Calculated properties

In3GaSbPAs2 (Cm) | PBEsol | calculated Eg: 0.00 eV
Pb4SrSeS4 (Imm2) | GW (G₀W₀@HSE06) | calculated Eg: 1.54 eV
BiVNbTi (I4/mmm), +1% biaxial strain in the (100) plane | r2SCAN | calculated Eg: 0.00 eV
Mn3BiI3 (Pm), on the lattice of Zn3BiI3 | PBEsol | calculated Eg: 0.00 eV
Mo2ZrSi6 (C222) | PBEsol | calculated Eg: 0.00 eV
HfAl5 (Cmmm), +2% uniaxial strain along [001], other dimensions held | PBEsol | calculated Eg: 0.00 eV
Ag3AuNi2 (P4/mmm) | rSCAN | calculated Eg: 0.00 eV
Rh4SbAs3Se4 (R3) | DD-r2SCANH+SOC | calculated Eg: 1.18 eV
alpha-SeO2, +2.25% shear strain between [110] and [001] | rVV10 | calculated Eg: 3.14 eV
Mg2CdZnO4 (P-4m2), +0.5% uniaxial strain along [001] | M06-SX | calculated Eg: 3.18 eV
TlCdFCl2 (P21/m) | HSE06 | calculated Eg: 4.63 eV
InAg2PdCo (P3m1), +1.6% biaxial strain in the (0001) plane | LDA | calculated Eg: 0.00 eV
MgAuIn (F-43m) | HSE06 | calculated Eg: 0.00 eV
TaGe2 (I4/mmm), on the lattice of MoGe2 | optB88-vdW | calculated Eg: 0.00 eV [lab value: unstrained TaGe2 (phase not stated): band gap 0 eV (metallic, no gap)]
OsTlOCl4 (C2/m), +3% biaxial strain in the (100) plane, other dimensions held | HSE06 | calculated Eg: 0.00 eV
SrZrO2Se (P4mm) | rSCAN | calculated Eg: 2.70 eV